Computed values

KLiCdS2 (space group I-4m2)
functional: DFT-HSE06
heat of formation: -1.1 eV/atom

N<sub>2</sub>TeZr<sub>2</sub> (space group P6<sub>3</sub>/mmc, no. 194), ε<sub>biax</sub> = +1% in the (0001) plane
functional: DFT-r2SCAN
mean density of states in a window of roughly ±0.2 eV centred on E<sub>F</sub>: 0.080 states/eV per atom
E<sub>strained</sub> − E<sub>unstrained</sub>: 2.906 meV atom⁻¹
mean in-plane normal stress in the tension-positive convention: 2.717 GPa